Calculated properties

formula & symmetry & system & method & remark & specific surface energy [J/m^2] \\
\hline
GaHf$_{2}$Zn$_{2}$ & Cmmm & (100) slab, 10.5 Å slab & r²SCAN & - & 1.95 \\
F$_{6}$RbRu & R$\bar{3}$m & (11$\bar{2}$0) slab, 11.7 Å slab & HSE & - & 0.07 \\
Cs$_{2}$F$_{6}$RbSc & Fm$\bar{3}$m & (110) slab, 13.2 Å slab & SevenNet-0 (machine-learned potential) & - & 0.28 \\
B$_{3}$C$_{2}$Gd$_{2}$ & Cmmm & (010) slab, 13.6 Å slab & SevenNet-l3i5 (machine-learned potential) & - & 2.61 \\
In$_{2}$OTi$_{6}$ & P$\bar{3}$m1 & (10$\bar{1}$0) slab, 10.2 Å slab & r²SCAN & - & 1.74 \\
PdSiTi & Pnma & (001) slab, 14.7 Å slab & HISS & doubtful: it includes the strain energy of another functional's geometry & 2.52 \\
Cu$_{2}$Ge$_{3}$O$_{8}$ & C2/m & (110) slab, 9.7 Å slab & GGA-PBEsol & not the ground state & 1.02 \\
BiGePd & C2/m & (100) slab, 8.8 Å slab & r2SCAN+rVV10 & doubtful: it includes the strain energy of another functional's geometry & 0.68 \\
Cd$_{3}$S$_{2}$Te$_{2}$Zn & P3m1 & (11$\bar{2}$0) slab, 4.3 Å slab & N12-SX & doubtful: it includes the strain energy of another functional's geometry & 0.17 \\
HfTaSi & P4/nmm & (100) surface, 5.7 Å film & r2SCAN+SOC & - & 2.61 \\
ClNaO$_{2}$ & C2/c & (001) slab, 11.4 Å slab & GGA-PBEsol & - & 0.18 \\
LaP$_{5}$Y$_{4}$ & Immm & (010) slab, 11.4 Å slab & HSE & doubtful: it includes the strain energy of another functional's geometry & 0.71 \\
Co$_{5}$Ni$_{6}$Pd & Cmmm & (010) slab, 15.7 Å slab & r²SCAN & - & 2.54 \\
CN$_{2}$Ti$_{3}$ & P4/nmm & (001) slab, 12.7 Å slab & BEEF-vdW & doubtful: it includes the strain energy of another functional's geometry & 1.76 \\
Hf$_{2}$Sn & I4/mmm & (001) slab, 9.6 Å slab & PET-OMAD-S (machine-learned potential) & - & 2.44 \\
N$_{2}$Zr$_{3}$ & R$\bar{3}$c & (0001) slab, 10.4 Å slab & GGA-PBEsol & - & 2.67 \\
GaO$_{3}$V & Cmcm & (110) slab, 9.0 Å slab & BEEF-vdW & not the ground state; doubtful: it includes the strain energy of another functional's geometry & 1.02 \\
InGa3N2As2 & P3m1 & (11-20) surface, 9.1 Å film & HSE & doubtful: it includes the strain energy of another functional's geometry & -0.30 \\
GdO$_{4}$Ru & P2$_{1}$/c & (001) slab, 3.6 Å slab & SevenNet-l3i5 (machine-learned potential) & not the ground state & 0.75 \\
CaIn$_{4}$MgNi$_{2}$ & Amm2 & (010) slab, 10.5 Å slab & GGA-PBEsol & - & 1.11 \\
CY$_{2}$ & P$\bar{3}$m1 & (11$\bar{2}$0) slab, 5.3 Å slab & r²SCAN & - & 1.34 \\
Fe$_{4}$GaTi$_{5}$ & P4/mmm & (101) slab, 11.5 Å slab & SevenNet-0 (machine-learned potential) & - & 2.16 \\
Co$_{2}$PdSi$_{2}$ & P4/mbm & (100) slab, 9.9 Å slab & HSE & doubtful: it includes the strain energy of another functional's geometry & 2.35 \\
Ti3FeIr2 & P4/mmm & (110) surface, 10.3 Å film & vdW-DF & doubtful: it includes the strain energy of another functional's geometry & 2.19 \\
Rh4InSe8 & F-43m & (001) surface, 5.3 Å film & r2SCAN+D3(BJ)-ATM & - & 0.58 \\
Al$_{2}$AsCuSe$_{2}$ & I$\bar{4}$m2 & (100) slab, 7.9 Å slab & vdW-DF2 & doubtful: it includes the strain energy of another functional's geometry & 0.57 \\
GaIrZr$_{4}$ & I422 & (100) slab, 13.2 Å slab & optB88-vdW & doubtful: it includes the strain energy of another functional's geometry & 2.05 \\
CuNi$_{2}$ & C2/c & (001) slab, 4.0 Å slab & GGA-PBEsol & - & 2.01 \\
Nb3Al2 & P4/mbm & (100) surface, 13.9 Å film & r²SCAN & - & 2.64 \\
CdSnGe2O6 & C2/c & (001) surface, 10.5 Å film & HSE & doubtful: it includes the strain energy of another functional's geometry & 0.42 \\
TiAuCuIn & F-43m & (110) surface, 6.8 Å film & MACE-MPA-0 (machine-learned potential) & - & 0.98 \\
Ag$_{4}$Se$_{4}$Si & Cm & (010) slab, 17.6 Å slab & MS-PBEl & doubtful: it includes the strain energy of another functional's geometry & 0.07 \\